First-principles data

r2SCAN+rVV10 predicts that a single Au adatom on H-terminated Si(111) (one H per surface Si atom) (allowing chemical reaction with the surface) (remark: this method missed its lab check; it reacts with the surface, and a lower structure may well be missing) has an E_b = E_slab + E_atom − E_slab+atom of 1.16 eV.